GaF3 (space group R-3c), neutral Ga vacancy, 32-atom cell | DFT-PBE | mean outward shift of the defect site's first shell of neighbours -0.018 Å | largest shift of a host atom 0.614 Å
tetragonal Al₂GaIn₃P₆ (space group P4̄m2), neutral phosphorus-site vacancy (site 3 of 3), 24 atoms/cell | DFT-PBE | mean outward shift of the defect site's first shell of neighbours -0.171 Å | largest shift of a host atom 0.376 Å
AlGaP2 (space group P-4m2), neutral Ga-on-P antisite, 32-atom cell | DFT-PBE | mean outward shift of the defect site's first shell of neighbours 0.106 Å | largest shift of a host atom 0.135 Å
trigonal Al₃AsPSb (space group P3m1), neutral arsenic on the phosphorus site, 24 atoms/cell | DFT-PBEsol | mean outward shift of the defect site's first shell of neighbours 0.058 Å | largest shift of a host atom 0.080 Å